FePd15Cu4 (P4/mmm, no. 123) by r2SCAN => heat of formation -0.1 eV atom⁻¹